DFT results

Compound  System  Theory  Remark  Lower bound on the base-10 logarithm of the uptake rate on Cu(111) relative to ZrO<sub>2</sub> at 150 °C  Upper bound on log10 of the uptake-rate ratio, Cu(111) to ZrO<sub>2</sub>, at 150 °C
pristine Cu(111) against hydroxylated m-ZrO<sub>2</sub>(-111) carrying 4.5 μ-OH per nm²  initial uptake of HfCl4 after the inhibitor (dimethylamino)trimethylsilane (100 Pa; a full layer wherever it stays), gas-phase precursor at a pressure of 10 Pa  transition-state theory on r²SCAN+rVV10 (no better than guessing on published processes)  this method missed its lab check on sticking probabilities; first steps on ideal surfaces, not a film's selectivity; the limits are for a further step that takes 1 s or no time; this approach missed its lab check on selectivity  8.2  11.2